First-principles data

compound & symmetry & case & observed & functional & remark & computed E$_{gap}$ [eV] \\
\hline
CuAu$_{5}$In$_{2}$ & Pmm2, #25 & +1% biaxial strain parallel to (010) & - & r²SCAN & - & 0.00 \\
K4WO5 & I4 & +1% biaxial strain in the (110) plane & - & Hartree-Fock & doubtful: the cells may differ in a second way, such as a distortion that only some of them made, so their differences needn't come from the stated change & 12.06 \\
C7H10O5 & P1 & at 4 GPa & - & optB88-vdW & - & 4.67 \\
Hf$_{4}$Fe$_{3}$Ir & P4/mmm, #123 & - & - & HSE & - & 0.00 \\
Cu4P3S4 & P-1 & -1.6% biaxial strain in the (001) plane & - & GGA-PBEsol & - & 0.90 \\
TiPd$_{2}$ & I4/mmm, #139 & -3% [100] uniaxial strain & - & GGA-PBEsol & - & 0.00 \\
In$_{3}$GaAl$_{2}$Sb$_{5}$P & Cm, #8 & - & - & r²SCAN & - & 0.62 \\
Hg$_{3}$SeTe$_{2}$ & I-4m2, #119 & +3.6% [100]/[001] shear strain & - & GGA-PBEsol & - & 0.00 \\
Cu$_{2}$CdPbS$_{3}$Te & Cm, #8 & - & - & HISS & doubtful & 0.64 \\
NaHg$_{2}$GaS$_{4}$ & P1, #1 & - & - & GW (G0W0@HSE06) & - & 1.87 \\
GeTe$_{3}$ & P2$_{1}$/m, #11 & - & - & HSE & - & 0.00 \\
HfZrV$_{6}$Ge$_{4}$ & Amm2, #38 & +2.4% (001) biaxial strain, out-of-plane dimension fixed & - & r²SCAN+D3(BJ) & - & 0.00 \\
Cd$_{2}$Zn$_{3}$Se$_{3}$Te$_{2}$ & Cm, #8 & constrained to the Mg$_{2}$Zn$_{3}$Se$_{3}$Te$_{2}$ lattice & - & r²SCAN & - & 1.25 \\
CSe$_{2}$ & P4$_{2}$/mnm, #136 & - & - & rMS-RPBEl & - & 2.59 \\
Sn3SeTe2 & I4/mmm & on the lattice of Ge3SeTe2 & - & WC & - & 0.00 \\
CoGe$_{2}$ & Cmce, #64 & +1.5% biaxial strain parallel to (100) & unstrained CoGe2 (phase not stated): band gap 0 eV (metallic, no gap) & r²SCAN & - & 0.00 \\
BeHg$_{3}$S$_{4}$ & R3m, #160 & - & - & GW (G0W0@HSE06) & - & 1.09 \\
SrCa2MoN4 & Pmn21 & at 2 GPa & - & HSE & - & 3.74 \\
Ag$_{2}$SnSSe$_{2}$ & Cmc2$_{1}$, #36 & +2.25% [010]/[100] shear strain & - & B3PW91 & - & 1.25 \\
Na4TeO5 & I4 & - & - & DFT-LDA & - & 1.74 \\
MgCd2SSe2 & P3m1 & - & - & evGW0@r²SCAN & - & 1.22 \\
Ta$_{3}$Pd & Cmmm, #65 & at a pressure of 8 GPa & - & HSE12s & - & 0.00 \\
NiAl & P2$_{1}$3, #198 & - & NiAl (CsCl structure, Pm-3m): band gap 0 eV (metallic, no gap) & HISS+SOC & - & 0.00 \\
Sc4PtAu2Ga & R-3m & - & - & HSE12s & - & 0.00 \\
C$_{2}$N$_{2}$O$_{6}$S$_{2}$ & C2/c, #15 & at a pressure of 1.5 GPa & - & DFT-LDA & - & 3.67 \\
NbMoSnC & P-3m1, #164 & - & - & r²SCAN+SOC & - & 0.00 \\
MgCo$_{4}$Ga$_{3}$ & P4/mmm, #123 & - & - & HSE & - & 0.00 \\
Cd$_{3}$HgS$_{2}$Te$_{2}$ & Pm, #6 & - & - & LMBJ & - & 0.95 \\
BaAgCl$_{6}$ & R-3m, #166 & - & - & DFT-LDA & - & 0.00 \\
Zr$_{3}$S$_{2}$Te$_{2}$Se$_{2}$ & P1, #1 & ordered, space group P1, 60% unlike pairs & - & HSE06+D3(BJ) & - & 0.65 \\
β-BeO & - & -2% [100] uniaxial strain & unstrained BeO (P63mc): band gap 10.59 eV (ground-state structure, not zinc-blende) & HSE & - & 9.25 \\
Li$_{2}$Al$_{2}$SeS$_{3}$ & Fmm2, #42 & ordered, space group P1, 67% unlike pairs & - & BLYP & - & 2.78 \\